Relaxed structures from a DFT study of these cases:
- a 2-atom Pt cluster on Si(111), with one H on each top Si atom
- a single Pt adatom on Si(111), with one H on each top Si atom
- a 3-atom Pt cluster on Si(111), with one H on each top Si atom

They can include metastable forms and reference structures, such as a clean host or a free molecule. Learned potentials proposed many of the starting structures, and made any amorphous part.

A slab (H18PtSi54), relaxed in r2SCAN+rVV10 with the first 27 atoms held:
73
Lattice="11.531 0 0 -5.7655 9.9861 0 0 0 28.5" pbc="T T F"
H 1.922 1.11 2
H 5.766 1.11 2
H 9.609 1.11 2
H 0 4.438 2
H 3.844 4.438 2
H 7.687 4.438 2
H -1.922 7.767 2
H 1.922 7.767 2
H 5.766 7.767 2
Si 1.922 1.11 3.496
Si 5.766 1.11 3.496
Si 9.609 1.11 3.496
Si 0 4.438 3.496
Si 3.844 4.438 3.496
Si 7.687 4.438 3.496
Si -1.922 7.767 3.496
Si 1.922 7.767 3.496
Si 5.766 7.767 3.496
Si 0 0 4.28
Si 3.844 0 4.28
Si 7.687 0 4.28
Si -1.922 3.329 4.28
Si 1.922 3.329 4.28
Si 5.766 3.329 4.28
Si -3.844 6.657 4.28
Si 0 6.657 4.28
Si 3.844 6.657 4.28
Si 0.012 0.008 6.628
Si 3.844 0 6.632
Si 7.676 0.008 6.628
Si 1.921 3.314 6.627
Si 5.767 3.314 6.627
Si -3.831 6.664 6.627
Si -0.013 6.664 6.627
Si 3.844 6.657 6.601
Si -1.922 3.329 6.665
Si 3.844 2.214 7.429
Si 1.92 5.547 7.353
Si 5.768 5.546 7.353
Si -3.839 8.879 7.428
Si -0.004 8.879 7.429
Si 3.844 8.879 7.353
Si 0.009 2.214 7.457
Si 7.678 2.214 7.458
Si -1.922 5.559 7.457
Si 1.959 5.569 9.674
Si 5.729 5.568 9.673
Si 3.844 8.833 9.674
Si 0.088 2.167 9.824
Si 3.844 2.216 9.786
Si 7.599 2.168 9.824
Si -1.922 5.649 9.824
Si -3.841 8.877 9.786
Si -0.002 8.878 9.786
Pt -1.921 3.328 10.471
Si 3.844 4.453 10.487
Si 1.935 7.759 10.487
Si 5.752 7.758 10.487
Si 9.61 0.941 10.617
Si 1.965 1.084 10.603
Si 5.723 1.085 10.603
Si 0.146 4.522 10.617
Si 7.542 4.522 10.616
Si -1.922 7.816 10.603
H 3.844 4.52 11.98
H 1.992 7.726 11.981
H 5.696 7.725 11.98
H 9.61 0.703 12.095
H 1.99 1.07 12.097
H 5.697 1.07 12.097
H 0.351 4.642 12.095
H 7.335 4.64 12.094
H -1.922 7.845 12.096

A slab (H18PtSi54), relaxed in PBEsol with the first 27 atoms held:
73
Lattice="11.531 0 0 -5.7655 9.9861 0 0 0 28.5" pbc="T T F"
H 1.922 1.11 2
H 5.766 1.11 2
H 9.609 1.11 2
H 0 4.438 2
H 3.844 4.438 2
H 7.687 4.438 2
H -1.922 7.767 2
H 1.922 7.767 2
H 5.766 7.767 2
Si 1.922 1.11 3.496
Si 5.766 1.11 3.496
Si 9.609 1.11 3.496
Si 0 4.438 3.496
Si 3.844 4.438 3.496
Si 7.687 4.438 3.496
Si -1.922 7.767 3.496
Si 1.922 7.767 3.496
Si 5.766 7.767 3.496
Si 0 0 4.28
Si 3.844 0 4.28
Si 7.687 0 4.28
Si -1.922 3.329 4.28
Si 1.922 3.329 4.28
Si 5.766 3.329 4.28
Si -3.844 6.657 4.28
Si 0 6.657 4.28
Si 3.844 6.657 4.28
Si 0.012 0.008 6.625
Si 3.844 0 6.629
Si 7.676 0.008 6.625
Si 1.921 3.314 6.624
Si 5.767 3.314 6.624
Si -3.831 6.664 6.624
Si -0.013 6.664 6.624
Si 3.844 6.657 6.598
Si -1.922 3.329 6.662
Si 1.92 5.547 7.347
Si 5.768 5.546 7.347
Si 3.844 8.879 7.347
Si 3.844 2.214 7.423
Si -3.839 8.879 7.422
Si -0.004 8.879 7.423
Si 0.009 2.214 7.451
Si 7.678 2.214 7.452
Si -1.922 5.559 7.451
Si 1.959 5.569 9.665
Si 5.729 5.568 9.664
Si 3.844 8.833 9.665
Si 0.088 2.167 9.815
Si 3.844 2.216 9.777
Si 7.599 2.168 9.815
Si -1.922 5.649 9.815
Si -3.841 8.877 9.777
Si -0.002 8.878 9.777
Pt -1.921 3.328 10.471
Si 3.844 4.453 10.475
Si 1.935 7.759 10.475
Si 5.752 7.758 10.475
Si 9.61 0.941 10.605
Si 1.965 1.084 10.591
Si 5.723 1.085 10.591
Si 0.146 4.522 10.605
Si 7.542 4.522 10.604
Si -1.922 7.816 10.591
H 3.844 4.52 11.98
H 1.992 7.726 11.981
H 5.696 7.725 11.98
H 9.61 0.703 12.095
H 1.99 1.07 12.097
H 5.697 1.07 12.097
H 0.351 4.642 12.095
H 7.335 4.64 12.094
H -1.922 7.845 12.096

A slab (H18PtSi54), relaxed in rev-vdW-DF2 with the first 27 atoms held:
73
Lattice="11.531 0 0 -5.7655 9.9861 0 0 0 28.5" pbc="T T F"
H 1.922 1.11 2
H 5.766 1.11 2
H 9.609 1.11 2
H 0 4.438 2
H 3.844 4.438 2
H 7.687 4.438 2
H -1.922 7.767 2
H 1.922 7.767 2
H 5.766 7.767 2
Si 1.922 1.11 3.496
Si 5.766 1.11 3.496
Si 9.609 1.11 3.496
Si 0 4.438 3.496
Si 3.844 4.438 3.496
Si 7.687 4.438 3.496
Si -1.922 7.767 3.496
Si 1.922 7.767 3.496
Si 5.766 7.767 3.496
Si 0 0 4.28
Si 3.844 0 4.28
Si 7.687 0 4.28
Si -1.922 3.329 4.28
Si 1.922 3.329 4.28
Si 5.766 3.329 4.28
Si -3.844 6.657 4.28
Si 0 6.657 4.28
Si 3.844 6.657 4.28
Si 0.014 0.009 6.635
Si 3.844 0 6.64
Si 7.674 0.009 6.635
Si 1.921 3.312 6.635
Si 5.767 3.312 6.635
Si -3.829 6.665 6.635
Si -0.015 6.665 6.635
Si 3.844 6.657 6.609
Si -1.922 3.329 6.676
Si 3.844 2.214 7.445
Si 1.919 5.546 7.365
Si 5.769 5.546 7.365
Si -3.839 8.879 7.445
Si -0.005 8.879 7.446
Si 3.844 8.88 7.365
Si 0.009 2.214 7.475
Si 7.678 2.214 7.475
Si -1.922 5.559 7.475
Si 1.963 5.571 9.693
Si 5.725 5.571 9.692
Si 3.844 8.829 9.693
Si 0.092 2.166 9.848
Si 3.844 2.216 9.81
Si 7.595 2.166 9.848
Si -1.922 5.655 9.848
Si -3.841 8.878 9.81
Si -0.003 8.878 9.81
Pt -1.921 3.329 10.519
Si 3.844 4.453 10.518
Si 1.934 7.76 10.518
Si 5.753 7.76 10.518
Si 9.61 0.934 10.647
Si 1.967 1.084 10.64
Si 5.721 1.084 10.639
Si 0.152 4.527 10.647
Si 7.535 4.526 10.646
Si -1.922 7.819 10.64
H 3.844 4.52 12.022
H 1.993 7.726 12.023
H 5.694 7.725 12.022
H 9.61 0.687 12.133
H 1.993 1.069 12.143
H 5.695 1.069 12.143
H 7.321 4.65 12.133
H 0.366 4.651 12.133
H -1.922 7.849 12.143

A slab (H18Pt2Si54), relaxed in r2SCAN+rVV10 with the first 27 atoms held:
74
Lattice="11.531 0 0 -5.7655 9.9861 0 0 0 28.5" pbc="T T F"
H 1.922 1.11 2
H 5.766 1.11 2
H 9.609 1.11 2
H 0 4.438 2
H 3.844 4.438 2
H 7.687 4.438 2
H -1.922 7.767 2
H 1.922 7.767 2
H 5.766 7.767 2
Si 1.922 1.11 3.496
Si 5.766 1.11 3.496
Si 9.609 1.11 3.496
Si 0 4.438 3.496
Si 3.844 4.438 3.496
Si 7.687 4.438 3.496
Si -1.922 7.767 3.496
Si 1.922 7.767 3.496
Si 5.766 7.767 3.496
Si 0 0 4.28
Si 3.844 0 4.28
Si 7.687 0 4.28
Si -1.922 3.329 4.28
Si 1.922 3.329 4.28
Si 5.766 3.329 4.28
Si -3.844 6.657 4.28
Si 0 6.657 4.28
Si 3.844 6.657 4.28
Si 7.681 0.006 6.631
Si 1.931 3.311 6.623
Si 5.75 3.32 6.628
Si 9.593 3.332 6.633
Si 7.693 6.644 6.621
Si -0.016 6.657 6.63
Si 3.849 6.687 6.619
Si -5.756 9.983 6.637
Si -1.914 9.98 6.634
Si 1.927 5.548 7.334
Si -0.015 2.222 7.399
Si 7.675 2.222 7.42
Si -1.929 5.538 7.45
Si 5.758 5.548 7.377
Si -3.83 8.856 7.404
Si 0.004 8.871 7.431
Si 3.84 8.909 7.434
Si 3.844 2.203 7.451
Si 1.98 5.585 9.646
Si 0.357 2.399 9.699
Si 5.739 5.578 9.707
Si -3.799 8.785 9.747
Si 3.921 2.207 9.821
Si 7.646 2.216 9.767
Si -1.949 5.518 9.819
Si 0.022 8.851 9.788
Si 3.844 8.886 9.788
Si 2.039 1.008 10.462
Si 3.845 4.451 10.502
Si 1.957 7.734 10.495
Si 5.765 7.772 10.519
Si 5.809 1.077 10.576
Pt 9.722 3.117 10.58
Si 7.57 4.454 10.59
Si 0.161 4.56 10.618
Si -1.882 7.723 10.575
Si 9.304 0.804 11.092
Pt -0.007 1.238 11.697
H 3.818 4.529 11.995
H 1.962 7.643 11.987
H 5.777 7.716 12.012
H 1.735 0.994 12.101
H 5.798 1.09 12.069
H 7.388 4.531 12.072
H 0.423 4.655 12.086
H -1.912 7.771 12.069
H 8.346 0.474 12.188

A slab (H18Pt2Si54), relaxed in PBEsol with the first 27 atoms held:
74
Lattice="11.531 0 0 -5.7655 9.9861 0 0 0 28.5" pbc="T T F"
H 1.922 1.11 2
H 5.766 1.11 2
H 9.609 1.11 2
H 0 4.438 2
H 3.844 4.438 2
H 7.687 4.438 2
H -1.922 7.767 2
H 1.922 7.767 2
H 5.766 7.767 2
Si 1.922 1.11 3.496
Si 5.766 1.11 3.496
Si 9.609 1.11 3.496
Si 0 4.438 3.496
Si 3.844 4.438 3.496
Si 7.687 4.438 3.496
Si -1.922 7.767 3.496
Si 1.922 7.767 3.496
Si 5.766 7.767 3.496
Si 0 0 4.28
Si 3.844 0 4.28
Si 7.687 0 4.28
Si -1.922 3.329 4.28
Si 1.922 3.329 4.28
Si 5.766 3.329 4.28
Si -3.844 6.657 4.28
Si 0 6.657 4.28
Si 3.844 6.657 4.28
Si 7.679 0.007 6.627
Si 1.931 3.309 6.62
Si 5.744 3.321 6.626
Si 9.589 3.335 6.628
Si 7.692 6.644 6.618
Si -0.018 6.657 6.627
Si 3.849 6.688 6.618
Si -5.757 9.982 6.633
Si -1.914 9.979 6.632
Si 1.926 5.546 7.326
Si -0.019 2.224 7.387
Si 7.671 2.225 7.408
Si -1.93 5.539 7.446
Si 5.757 5.548 7.375
Si -3.83 8.855 7.397
Si 0.004 8.871 7.427
Si 3.839 8.91 7.428
Si 3.841 2.2 7.453
Si 1.98 5.583 9.638
Si 7.651 2.218 9.75
Si 0.378 2.412 9.676
Si 5.738 5.585 9.706
Si -3.793 8.776 9.737
Si 3.927 2.205 9.822
Si -1.953 5.509 9.813
Si 0.026 8.848 9.782
Si 3.846 8.893 9.78
Si 2.044 0.996 10.45
Si 3.845 4.451 10.496
Si 1.963 7.735 10.486
Si 5.765 7.782 10.516
Si 5.821 1.073 10.569
Pt 9.731 3.114 10.562
Si 7.568 4.448 10.585
Si 0.159 4.563 10.62
Si -1.877 7.715 10.566
Si 9.296 0.805 11.085
Pt -0.003 1.233 11.664
H 3.815 4.531 12
H 1.967 7.646 11.991
H 5.776 7.729 12.021
H 1.694 0.954 12.112
H 5.819 1.088 12.074
H 7.387 4.522 12.079
H 0.427 4.654 12.099
H -1.911 7.766 12.071
H 8.305 0.477 12.172

A slab (H18Pt2Si54), relaxed in rev-vdW-DF2 with the first 27 atoms held:
74
Lattice="11.531 0 0 -5.7655 9.9861 0 0 0 28.5" pbc="T T F"
H 1.922 1.11 2
H 5.766 1.11 2
H 9.609 1.11 2
H 0 4.438 2
H 3.844 4.438 2
H 7.687 4.438 2
H -1.922 7.767 2
H 1.922 7.767 2
H 5.766 7.767 2
Si 1.922 1.11 3.496
Si 5.766 1.11 3.496
Si 9.609 1.11 3.496
Si 0 4.438 3.496
Si 3.844 4.438 3.496
Si 7.687 4.438 3.496
Si -1.922 7.767 3.496
Si 1.922 7.767 3.496
Si 5.766 7.767 3.496
Si 0 0 4.28
Si 3.844 0 4.28
Si 7.687 0 4.28
Si -1.922 3.329 4.28
Si 1.922 3.329 4.28
Si 5.766 3.329 4.28
Si -3.844 6.657 4.28
Si 0 6.657 4.28
Si 3.844 6.657 4.28
Si 7.679 0.011 6.64
Si 1.93 3.305 6.632
Si 5.748 3.326 6.631
Si 9.601 3.327 6.645
Si 7.693 6.643 6.629
Si -0.018 6.654 6.638
Si 3.845 6.692 6.629
Si -5.755 9.983 6.647
Si -1.913 9.977 6.641
Si 1.925 5.542 7.348
Si -0.008 2.217 7.439
Si 7.671 2.231 7.431
Si 5.753 5.553 7.393
Si -3.829 8.855 7.422
Si 0.005 8.869 7.447
Si 3.848 2.202 7.461
Si -1.93 5.533 7.466
Si 3.838 8.916 7.456
Si 1.969 5.567 9.666
Si 5.72 5.598 9.73
Si 3.947 2.206 9.834
Si 7.638 2.251 9.782
Si 0.363 2.366 9.761
Si -1.959 5.505 9.842
Si -3.795 8.778 9.773
Si 0.025 8.842 9.811
Si 3.833 8.895 9.821
Si 2.078 0.996 10.507
Si 3.841 4.447 10.532
Si 1.956 7.718 10.525
Si 5.833 1.067 10.607
Pt 9.724 3.04 10.597
Si 7.553 4.478 10.613
Si -1.879 7.713 10.604
Si 5.757 7.787 10.556
Si 0.145 4.553 10.657
Si 9.368 0.766 11.212
Pt 0.062 1.181 11.81
H 3.814 4.521 12.036
H 1.954 7.625 12.028
H 5.804 1.088 12.11
H 7.393 4.551 12.108
H 0.388 4.682 12.136
H 5.771 7.713 12.058
H -1.91 7.763 12.108
H 8.322 0.462 12.245
H 1.84 0.999 12.164

A slab (H18Pt3Si54), relaxed in r2SCAN+rVV10 with the first 27 atoms held:
75
Lattice="11.531 0 0 -5.7655 9.9861 0 0 0 28.5" pbc="T T F"
H 1.922 1.11 2
H 5.766 1.11 2
H 9.609 1.11 2
H 0 4.438 2
H 3.844 4.438 2
H 7.687 4.438 2
H -1.922 7.767 2
H 1.922 7.767 2
H 5.766 7.767 2
Si 1.922 1.11 3.496
Si 5.766 1.11 3.496
Si 9.609 1.11 3.496
Si 0 4.438 3.496
Si 3.844 4.438 3.496
Si 7.687 4.438 3.496
Si -1.922 7.767 3.496
Si 1.922 7.767 3.496
Si 5.766 7.767 3.496
Si 0 0 4.28
Si 3.844 0 4.28
Si 7.687 0 4.28
Si -1.922 3.329 4.28
Si 1.922 3.329 4.28
Si 5.766 3.329 4.28
Si -3.844 6.657 4.28
Si 0 6.657 4.28
Si 3.844 6.657 4.28
Si 0.001 -0.001 6.613
Si 3.838 0.016 6.635
Si 7.661 0.004 6.62
Si -1.901 3.311 6.631
Si 1.931 3.315 6.635
Si 5.774 3.335 6.643
Si 3.834 6.632 6.62
Si -3.85 6.686 6.631
Si 0.041 6.681 6.633
Si -1.894 5.565 7.329
Si 3.828 8.867 7.314
Si 0.016 2.203 7.429
Si 7.703 2.221 7.415
Si 1.92 5.516 7.45
Si 5.775 5.563 7.419
Si -3.847 8.899 7.429
Si 3.858 2.228 7.452
Si -0.028 8.891 7.451
Si 3.722 8.802 9.614
Si -2.032 5.487 9.662
Si 0.056 2.124 9.77
Si 7.749 2.165 9.759
Si 3.906 2.256 9.814
Si 1.949 5.504 9.804
Si 5.752 5.629 9.765
Si -0.026 8.92 9.807
Si -3.892 8.974 9.769
Si 9.676 0.92 10.531
Si 1.857 7.729 10.519
Si 5.642 7.928 10.538
Si 1.986 1.149 10.586
Si 5.835 1.141 10.557
Pt -1.811 3.433 10.645
Si 3.907 4.485 10.559
Pt -3.705 6.698 10.656
Si 7.455 4.301 10.85
Si 0.452 4.271 11.108
Si -1.847 8.247 11.113
Pt -1.022 6.072 11.547
H 9.677 0.708 12.012
H 2.011 7.816 12.001
H 5.458 8.051 12.019
H 1.925 1.112 12.074
H 5.866 1.137 12.05
H 3.914 4.511 12.053
H 1.252 3.602 12.178
H -2.022 9.277 12.18
H 7.07 4.069 12.273

A slab (H18Pt3Si54), relaxed in PBEsol with the first 27 atoms held:
75
Lattice="11.531 0 0 -5.7655 9.9861 0 0 0 28.5" pbc="T T F"
H 1.922 1.11 2
H 5.766 1.11 2
H 9.609 1.11 2
H 0 4.438 2
H 3.844 4.438 2
H 7.687 4.438 2
H -1.922 7.767 2
H 1.922 7.767 2
H 5.766 7.767 2
Si 1.922 1.11 3.496
Si 5.766 1.11 3.496
Si 9.609 1.11 3.496
Si 0 4.438 3.496
Si 3.844 4.438 3.496
Si 7.687 4.438 3.496
Si -1.922 7.767 3.496
Si 1.922 7.767 3.496
Si 5.766 7.767 3.496
Si 0 0 4.28
Si 3.844 0 4.28
Si 7.687 0 4.28
Si -1.922 3.329 4.28
Si 1.922 3.329 4.28
Si 5.766 3.329 4.28
Si -3.844 6.657 4.28
Si 0 6.657 4.28
Si 3.844 6.657 4.28
Si 0 -0.001 6.611
Si 3.839 0.018 6.631
Si 7.662 0.004 6.619
Si -1.899 3.305 6.627
Si 1.934 3.315 6.632
Si 5.777 3.337 6.641
Si 3.834 6.633 6.619
Si -3.853 6.69 6.627
Si 0.048 6.686 6.628
Si -1.892 5.565 7.297
Si 3.828 8.867 7.313
Si 0.02 2.203 7.424
Si 3.861 2.23 7.448
Si 7.705 2.221 7.414
Si 1.923 5.516 7.447
Si 5.776 5.564 7.417
Si -3.847 8.903 7.424
Si -0.027 8.894 7.447
Si -2.032 5.487 9.625
Si 3.7 8.791 9.614
Si 0.064 2.119 9.761
Si 7.766 2.164 9.758
Si 3.921 2.264 9.808
Si 1.944 5.496 9.8
Si 5.758 5.643 9.762
Si -0.032 8.922 9.8
Si -3.896 8.985 9.761
Si 9.696 0.912 10.533
Si 1.833 7.715 10.524
Si 5.642 7.946 10.537
Si 5.846 1.143 10.552
Si 2.004 1.16 10.585
Pt -1.803 3.43 10.631
Si 3.912 4.492 10.553
Pt -3.702 6.707 10.636
Si 7.463 4.307 10.847
Si 0.452 4.264 11.109
Si -1.852 8.253 11.105
Pt -1.015 6.077 11.517
H 9.708 0.692 12.025
H 1.997 7.809 12.017
H 5.456 8.074 12.029
H 1.938 1.121 12.086
H 5.866 1.136 12.058
H 3.914 4.511 12.059
H 1.274 3.576 12.171
H -2.032 9.307 12.169
H 7.079 4.081 12.285

A slab (H18Pt3Si54), relaxed in rev-vdW-DF2 with the first 27 atoms held:
75
Lattice="11.531 0 0 -5.7655 9.9861 0 0 0 28.5" pbc="T T F"
H 1.922 1.11 2
H 5.766 1.11 2
H 9.609 1.11 2
H 0 4.438 2
H 3.844 4.438 2
H 7.687 4.438 2
H -1.922 7.767 2
H 1.922 7.767 2
H 5.766 7.767 2
Si 1.922 1.11 3.496
Si 5.766 1.11 3.496
Si 9.609 1.11 3.496
Si 0 4.438 3.496
Si 3.844 4.438 3.496
Si 7.687 4.438 3.496
Si -1.922 7.767 3.496
Si 1.922 7.767 3.496
Si 5.766 7.767 3.496
Si 0 0 4.28
Si 3.844 0 4.28
Si 7.687 0 4.28
Si -1.922 3.329 4.28
Si 1.922 3.329 4.28
Si 5.766 3.329 4.28
Si -3.844 6.657 4.28
Si 0 6.657 4.28
Si 3.844 6.657 4.28
Si 3.835 0.017 6.642
Si 7.657 0.007 6.629
Si -1.897 3.317 6.643
Si 1.931 3.312 6.643
Si 3.834 6.627 6.629
Si -3.841 6.684 6.643
Si 0.048 6.685 6.64
Si 5.76 9.983 6.616
Si 5.776 3.336 6.651
Si 3.822 8.864 7.324
Si 0.015 2.198 7.439
Si 7.708 2.225 7.433
Si -1.88 5.572 7.364
Si 5.78 5.564 7.435
Si -3.853 8.9 7.439
Si 3.86 2.229 7.469
Si 1.92 5.511 7.471
Si -0.032 8.893 7.472
Si 3.684 8.783 9.627
Si -1.971 5.521 9.718
Si 0.052 2.093 9.782
Si 7.759 2.171 9.785
Si 3.916 2.261 9.839
Si 1.939 5.487 9.837
Si 5.761 5.635 9.788
Si -0.044 8.92 9.838
Si -3.926 8.985 9.782
Si 9.68 0.895 10.563
Si 5.845 1.144 10.59
Si 1.997 1.153 10.619
Si 3.914 4.49 10.591
Si 1.827 7.712 10.558
Si 5.618 7.938 10.566
Pt -1.784 3.436 10.672
Pt -3.685 6.721 10.677
Si 7.468 4.31 10.893
Si 0.463 4.273 11.196
Si -1.835 8.252 11.197
Pt -0.994 6.084 11.664
H 2.018 7.822 12.044
H 9.69 0.673 12.053
H 1.922 1.109 12.116
H 5.873 1.145 12.094
H 3.927 4.513 12.095
H 5.43 8.064 12.055
H 1.292 3.545 12.218
H -2.048 9.335 12.218
H 7.07 4.075 12.323
